r2SCAN predicts that tetragonal MgTi<sub>2</sub>Co<sub>3</sub> [P4/mmm] has a magnetization M of 0.24 μ_B/atom.

PBEsol predicts that the (110) surface of MnNiSn [F-43m] (8.2 Å film) has a magnetization M of 1.30 μ_B/atom.

r2SCAN gives orthorhombic Fe<sub>6</sub>Co<sub>6</sub>NiPt [Amm2] a magnetization M of 2.07 μ_B/atom.

PBEsol gives the (010) surface of Cs4RhO4 [C2/m] (9.9 Å film) a magnetization M of 0.33 μ_B/atom.

PBEsol gives the tetragonal ZrTaCoSi<sub>2</sub>(100) surface [I-4m2] (thickness t = 3.8 Å) a magnetization M of 0.00 μ_B/atom.

PBEsol gives AgSnCrSe3 [Cmcm] a magnetization M of 0.50 μ_B/atom.

WC predicts that orthorhombic La<sub>2</sub>CoO<sub>4</sub> has a magnetization M of 0.32 μ_B/atom.

r2SCAN predicts that TaMn4Cd [F-43m] has a magnetization M of 1.20 μ_B/atom.

rVV10 gives a two-dimensional structure of rhombohedral VSe<sub>2</sub> [R3m] (2-layer-thick film) a magnetization M of 0.32 μ_B/atom.

r2SCAN+rVV10 predicts that LaMnSbO6 [P312] has a magnetization M of 0.33 μ_B/atom.

r2SCAN predicts that the tetragonal Mn<sub>2</sub>Ga<sub>3</sub>(100) surface [P4/m] (thickness t = 9.0 Å) has a magnetization M of 1.35 μ_B/atom.

r2SCAN gives the monoclinic Na<sub>2</sub>CrF<sub>4</sub>(010) surface [P2<sub>1</sub>/c] (thickness t = 18.7 Å) a magnetization M of 0.57 μ_B/atom.

vdW-DF2 gives monoclinic Ti<sub>2</sub>IrO<sub>5</sub> [C2/m] a magnetization M of 0.12 μ_B/atom.

PBEsol predicts that trigonal Sr<sub>2</sub>NiF<sub>6</sub> [P-3m1] has a magnetization M of 0.22 μ_B/atom.

HSE06 predicts that a two-dimensional structure of monoclinic Mn<sub>2</sub>SnS<sub>6</sub> [C2/m] (layer count 1) has a magnetization M of 0.67 μ_B/atom.

PBEsol predicts that rhombohedral RuCo<sub>6</sub> [R-3] has a magnetization M of 1.15 μ_B/atom.